## Ni8Zr5Ti3 (I4/mmm, tetragonal), sheared by +0.75% between the [100] and [001] axes
r²SCAN results
average nearest-neighbor distance ⟨dNN⟩: 2.636 angstrom
shortest bond length from Zr to its first coordination sphere: 2.592 angstrom
maximum first-shell Zr–neighbour separation r_max: 3.154 angstrom

## delta′-dititanium nitride, ε_biax = +2.25% in the (110) plane, all other strains zero
r²SCAN results
average nearest-neighbor distance ⟨dNN⟩: 2.074 angstrom
shortest bond length from Ti to its first coordination sphere: 2.074 angstrom
maximum first-shell Ti–neighbour separation r_max: 2.100 angstrom

## SnTeS4 (P-1, triclinic), ε_biax = +1% in the (100) plane, all other strains zero
r²SCAN+D3(BJ) results
average nearest-neighbor distance ⟨dNN⟩: 2.532 angstrom
shortest bond length from Te to its first coordination sphere: 2.484 angstrom
maximum first-shell Te–neighbour separation r_max: 2.878 angstrom

## AgNiI4 (C2, monoclinic), sheared by +4.5% between the [010] and [100] axes
GGA-PBEsol results
average nearest-neighbor distance ⟨dNN⟩: 2.510 angstrom
shortest bond length from Ni to its first coordination sphere: 2.458 angstrom
maximum first-shell Ni–neighbour separation r_max: 2.475 angstrom

## GeSe2 (P41212), +1.5% shear strain between [100] and [001]
r²SCAN results
average nearest-neighbor distance ⟨dNN⟩: 2.354 angstrom
shortest bond length from Se to its first coordination sphere: 2.350 angstrom
maximum first-shell Se–neighbour separation r_max: 2.405 angstrom

## HfV3SiC2 (Cmcm, orthorhombic)
r²SCAN results
average nearest-neighbor distance ⟨dNN⟩: 2.125 angstrom
a-axis length: 3.111 angstrom
lattice parameter b: 9.985 angstrom
cell parameter along the c axis: 10.83 angstrom
d_avg (V site to first-shell neighbours): 2.069 angstrom

## Si3Ge6C (R3m), +2% uniaxial strain along [0001], other dimensions held
r²SCAN results
average nearest-neighbor distance ⟨dNN⟩: 2.283 angstrom
shortest bond length from Ge to its first coordination sphere: 2.292 angstrom
maximum first-shell Ge–neighbour separation r_max: 2.500 angstrom

## Cu3AuSn6 (R-3m, rhombohedral), -3% strain along [0001], no Poisson relaxation
r²SCAN results
average nearest-neighbor distance ⟨dNN⟩: 2.683 angstrom
shortest bond length from Au to its first coordination sphere: 2.592 angstrom
maximum first-shell Au–neighbour separation r_max: 2.872 angstrom

## FeTlO3 (R-3, rhombohedral), sheared by +1.5% between the [1-100] and [11-20] axes
r²SCAN results
average nearest-neighbor distance ⟨dNN⟩: 1.954 angstrom
shortest bond length from Fe to its first coordination sphere: 1.840 angstrom
maximum first-shell Fe–neighbour separation r_max: 1.850 angstrom

## La3PbN2 (I4/mmm), on the lattice of La3SnN2
r²SCAN results
average nearest-neighbor distance ⟨dNN⟩: 2.629 angstrom
mean distance d_avg of the 22 nearest atoms from the Pb site: 3.937 angstrom

## MgSnO2 (Imma, orthorhombic), in the CdSnO2 lattice
HSE06+D3 results
average nearest-neighbor distance ⟨dNN⟩: 2.074 angstrom
mean distance d_avg of the 4 nearest atoms from the Mg site: 2.023 angstrom

## orthorhombic Bi2Se3 (Pnma), +2.25% shear strain between [010] and [001]
r²SCAN results
average nearest-neighbor distance ⟨dNN⟩: 2.766 angstrom
shortest bond length from Se to its first coordination sphere: 2.714 angstrom
maximum first-shell Se–neighbour separation r_max: 3.256 angstrom